Calculations on a single Ir atom adsorbed on Cu(110) at a biaxial strain of −1.5% with r²SCAN+rVV10 (remark: this method missed its lab check on metal adatoms; one such structure, met by chance) yield an adsorption energy from the free atom, once it has entered or rearranged the surface of -6.196 eV.